First-principles data

Compound & System & Method & Computed band gap [eV] \\
\hline
WSTe & free-standing 2D crystal, +0.5% biaxial strain in its plane & PBE0@PBE & 2.28 \\